Simulation summary

- LaPtGa2, (001) film, about 9 Å thick (on the ordered crystal's own axes), with Sn for the outermost Ga: HISS calculated energy band gap 0.0 eV
- Pt$_{5}$In, (010)-oriented slab, ~8 Å slab cut parallel to {110} of the cubic parent structure, with Pd occupying the outermost Pt sites: r2SCAN calculated energy band gap 0.0 eV
- VP$_{2}$S$_{6}$ [R3], free-standing 2D crystal, layer count 1: LDA calculated energy band gap 0.0 eV
- Cd$_{2}$Zn$_{3}$S$_{4}$Se [Imm2]: PBEsol calculated energy band gap 1.2 eV
- Ta$_{3}$Nb$_{2}$Au(101) surface [P4/mmm], slab thickness = 12.6 Å: HSE06 calculated energy band gap 0.0 eV
- Ba$_{2}$Cu$_{2}$O$_{3}$(100) surface [C2/m], slab thickness = 12.9 Å: PBEsol calculated energy band gap 1.7 eV
- CaMg$_{5}$Pt$_{6}$(010) surface [Cmmm], slab thickness = 6.4 Å: r2SCAN calculated energy band gap 0.0 eV
- CaPt$_{3}$Ga$_{2}$ [P6/mmm]: HSE06 calculated energy band gap 0.0 eV
- CoPdNi$_{2}$(11$\bar{2}$0) surface [P3m1], slab thickness = 7.7 Å: HISS calculated energy band gap 0.0 eV
- Ta$_{2}$Mo$_{2}$CN(10$\bar{1}$0) surface [P$\bar{3}$m1], slab thickness = 13.4 Å: MVS calculated energy band gap 0.0 eV
- La$_{2}$Rh$_{2}$Au(110) surface [Cmmm], slab thickness = 11.4 Å: r2SCAN+SOC calculated energy band gap 0.0 eV
- Ga$_{4}$PAs$_{2}$Sb [I$\bar{4}$]: optB88-vdW calculated energy band gap 0.0 eV